Computed values

MgCdIr₂Rh₂Al₂ [#115] by GGA-PBEsol → excess enthalpy over a mechanical mixture of F4̄3m MgIrRhAl and F4̄3m CdIrRhAl 0.500 meV atom⁻¹
MgCd₃Ir₄Rh₄Al₄ [#215] by GGA-PBEsol → excess enthalpy over a mechanical mixture of F4̄3m MgIrRhAl and F4̄3m CdIrRhAl 0.359 meV atom⁻¹